r²SCAN ΔSCF run on amorphous InGaZnO4 (a-InGaZnO4), In atom (with a share of the trapped electrons; neighbours O at 2.10, 2.14 and 2.15 Å; nearest metal In at 2.87 Å; 3.4 Å from the defect) at interstitial H (charge -1; as a hydroxyl; nearest metals Ga at 2.4 Å, Ga at 2.4 Å, Zn at 2.6 Å, Zn at 3.1 Å and Zn at 3.1 Å) (remark: not checked against measurements; a learned potential made the glass; metals trap two of the electrons, and in HSE06 such forms are almost never as stable as charge +1; includes a lasting rearrangement of the glass; without the cell's charged background, about 0.2 eV higher per unit of positive charge) finished: In 3d chemical shift in binding energy, referenced to the average of all In sites in the defect-free film = -0.42 eV
harmonic transition-state theory on RPBE//rev-vdW-DF2 run on the reaction SiClF* → SiF* + Cl* on Si-terminated PtSi(011) (axes b < a < c) finished: base-10 logarithm of the forward reaction rate constant in s⁻¹ at 200 °C = 7.3, base-10 logarithm of the forward reaction rate constant in s⁻¹ at 300 °C = 8.2, base-10 logarithm of the forward reaction rate constant in s⁻¹ at 400 °C = 8.8, log10 of the reverse rate constant in s⁻¹ at 300 °C, per site at unit coverages = 4.8
binary-encounter-Bethe (BEB) theory on Hartree-Fock orbitals with an ωB97M-V threshold run on gaseous (COF)2, name: oxalyl fluoride (remark: not checked against measurements) finished: electron-impact TICS at 15 eV = 0.117 Å², electron-impact TICS at 20 eV = 0.707 Å², electron-impact TICS at 30 eV = 2.65 Å², electron-impact TICS at 50 eV = 5.10 Å², electron-impact TICS at 70 eV = 6.20 Å², electron-impact TICS at 100 eV = 6.74 Å²
r²SCAN+rVV10//rev-vdW-DF2 run on decomposition of chemisorbed or physisorbed SiHF2 to surface-bound SiF2 and H on Co/Si-terminated CoSi(100) (remark: not checked against measurements; the slab's lower magnetic state isn't used) finished: ΔEr (each adsorbed species calculated separately) = 0.42 eV
r²SCAN+rVV10 run on hydroxylated monoclinic HfO2(-111), with 2.3 terminal OH and 2.3 bridging OH per nm², Al atom (in C4H10Al; bonded to 2 C, and to 2 O of the surface) of the adsorbed product of the step O-H* + AlEt3 → O-AlEt2* + C2H6, coverage 0.76 per nm² (remark: the product may have lower forms) finished: minimum bond distance r_min(Al–C) = 1.97 Å, Al-C bond length (max) = 2.01 Å, d_min(Al_ads–O_surf) = 1.78 Å, longest Al–O bond length to the surface = 1.84 Å, vertical distance above the highest heavy atom of the adsorbate-free surface = 0.8 Å
harmonic transition-state theory on RPBE//rev-vdW-DF2 run on reaction between adsorbed CpTiCl3 and adsorbed AlH3 to form adsorbed CpTiCl2 and AlH3Cl on γ-TiAl(110) with Al termination (remark: a bond is so stretched that an adsorbate may be little more than its pieces; may include the slab's own magnetism; the path may rise further; only an estimate, as no saddle converged; further bonds break past the saddle) finished: log10 of the reverse rate constant in s⁻¹ at 300 °C, per site at unit coverages = 1.3
r²SCAN run on alpha-quartz SiO2 in P3221, No. 154, point defect Fe_Si, global-minimum configuration found for each charge state (remark: the supercell may bias an open shell's anisotropy; not checked against measurements) finished: biaxial strain coefficient of the formation energy, (001) plane, tensile strain positive, charge state q = 0 = -20 meV/%, strain derivative of the defect formation energy for uniaxial stress along [100] (tensile strain positive), charge state 0, minimum over defect orientations = -14 meV/%, strain derivative of the defect formation energy for uniaxial stress along [100] (tensile strain positive), charge state 0, maximum over defect orientations = 4 meV/%
transition-state theory on rev-vdW-DF2//r²SCAN+rVV10 run on β-Si3N4(0001) with a mixed termination of 6.0 NH and 6.0 Cl per nm², etch step (*N)2(*NH)SiCl + HF(g) + HF(g) → (*N)2(*NH)SiF + HCl(g) + HF(g) (HF replacing Cl, with a second HF as the proton's relay), computational cell spanning 1.50 nm² in the surface plane (remark: r2SCAN+rVV10 missed its lab check on barriers) finished: decadic logarithm of the barrier-crossing rate constant in s⁻¹ from the adsorbed state at 25 °C = -14.2, decadic logarithm of the barrier-crossing rate constant in s⁻¹ from the adsorbed state at 250 °C = -3.8, decadic logarithm of the barrier-crossing rate constant in s⁻¹ from the adsorbed state at 600 °C = 1.7
HSE06 on r²SCAN geometries run on a-InGaZnO (In:Ga:Zn = 10:1:1), O atom (bonded to 3 In and 1 Ga; 3.81 Å from the defect) at interstitial H (charge -1; as a hydroxyl; nearest metals Ga at 2.4 Å, In at 2.4 Å, Zn at 2.6 Å, In at 2.8 Å and In at 3.1 Å) (remark: such values missed their lab check; a learned potential made the glass; metals trap two of the electrons, and in HSE06 such forms are almost never as stable as charge +1; includes a lasting rearrangement of the glass) finished: C_Q (e²qQ/h) of ¹⁷O = -2.12 MHz
HSE06 on r²SCAN+rVV10 geometries run on Al–Ce co-doped polar o-phase HfO2 (Pca2_1) with Al on 12.5% and Ce on 6.25% of cation sites, compensated by vacancies on 3.12% of O sites, relaxed lattice parameters and positions (zero stress), one Hf26Al4Ce2O62 SQS, no configurational averaging (remark: not checked against measurements) finished: computed VBM–CBM gap (counting any defect levels) = 3.3 eV
a collision-limit estimate on PBE0-D3(BJ) run on gas-phase reaction SbH2(OSiMe3) → SbH2 + OSiMe3 (remark: not checked against measurements) finished: log10 of an upper bound on the high-pressure rate constant in s⁻¹ at 200 °C = -17.1, log10 of an upper bound on the high-pressure rate constant in s⁻¹ at 300 °C = -10.9, log10 of an upper bound on the high-pressure rate constant in s⁻¹ at 400 °C = -6.5
ωB97M-V/SMD//B3LYP-D4 run on Si-N bond scission by aqueous H3PO4 in Si(NH2)F2-NH2 (a model cluster for Si3N4), 3 additional explicit H₂O, etchant at 1 mol L⁻¹, associative reaction path (remark: this method missed its lab check; ωB97M-V's Si-N barriers are far below those from measured etch rates) finished: gas-phase electronic term ΔE‡_gas of the Gibbs energy of activation at 25 °C = 90.9 kJ/mol, implicit-solvent correction to the activation free energy at 25 °C = -22.7 kJ/mol, vibrational zero-point term in the activation Gibbs energy at T = 25 °C = -9.4 kJ/mol, thermal enthalpy component of the free energy barrier at 25 °C = 3.0 kJ/mol, −TΔS‡ at 25 °C = -7.2 kJ/mol
transition-state theory on PBEsol with r²SCAN+rVV10's prefactor run on Nb/Ru(0001) (single adatom) (remark: the same calculation in r2SCAN+rVV10 missed its lab check on barriers) finished: adatom hop rate per path along the easy diffusion direction at 25 °C = 6000 s⁻¹, adatom hop rate per path along the easy diffusion direction at 100 °C = 330000 s⁻¹, adatom hop rate per path along the easy diffusion direction at 250 °C = 3.2e+07 s⁻¹, adatom hop rate per path along the easy diffusion direction at 400 °C = 4e+08 s⁻¹
LDA on r²SCAN geometries run on hexagonal SiC in P63mc, No. 186, single Shockley fault with Zhdanov notation (4,2) on (0001), 6H structure, Zhdanov numbers read going to the Si-terminated face, 10×10²⁰ valence-band holes per cubic centimetre (remark: not checked against measurements) finished: fault energy per unit area = 2.5 mJ/m²
r²SCAN run on α-Al2O3 in R-3c, No. 167, point defect Ru_i, total spin moment of 2 μB in the 0 charge state and 1 μB in the -1 charge state (remark: the spin is unsure; a lower electronic state was found; one charge is never the lowest (negative U); such energies were too low in their lab check) finished: vertical photoionisation energy for electron release from charge state -1 = 3.66 eV, vertical emission energy for recombination of a valence band hole with the defect in charge state -1 = 3.49 eV
ωB97X-D3(BJ) run on product complex of the gas-phase ligand exchange Ru(acac)2(CO)2 + SiH2Cl2 → Ru(acac)Cl(CO)2 + SiH2ClOC(CH3)(CHC(CH3)(O)), singlet; acac: acetylacetonate finished: ruthenium–oxygen distance for the bond that the reaction cleaves = 3.82 Å, MBO of the Ru–O bond that breaks in the reaction = 0.00, silicon–chlorine distance for the bond that the reaction cleaves = 3.34 Å, MBO of the Si–Cl bond that breaks in the reaction = 0.07, ruthenium–chlorine distance for the bond that the reaction forms = 2.38 Å, Ru–Cl Mayer BO (bond made in the reaction) = 0.83